First-principles data

1. Nb₄Pd₅ [I4/mmm], neutral Pd vacancy (V_Pd) (next to 6 Nb and 6 Pd), 27-atom simulation cell, Nb-rich chemical potentials: r2SCAN meta-GGA E_form 1.51 eV
2. CuCoNiS4 [Imma], neutral Co-on-Ni antisite, 28-atom cell, from the pure elements: r2SCAN+rVV10 E_form -0.30 eV
3. YSc₅InN₇ [R3m], neutral N vacancy (V_N) (site 2 of 7), supercell size: 42 atoms, reference: pure elements: HSE06 hybrid DFT (remark: doubtful: it includes the strain energy of another functional's geometry) E_form 3.95 eV
4. PbSnSSe [Pm], neutral S vacancy (next to 1 Pb and 2 Sn), 32-atom cell, from the pure elements: r2SCAN+rVV10 E_form 2.62 eV